Compound  Space group  Method  Remark  Result
monoclinic Mo₂MnV₂Co intermetallic  No. 12  r2SCAN  -  mean separation ⟨d⟩ between manganese and its 6 closest neighbors 2.394 Å; mean separation ⟨d⟩ between vanadium and its 6 closest neighbors 2.382 Å
trigonal ordered HfTe₀.₅S₁.₅  No. 164  TM  doubtful: it includes the strain energy of another functional's geometry  enthalpy of mixing ΔH_mix from the P3̄m1 end members HfS₂ and HfTe₂ 19.84 meV/atom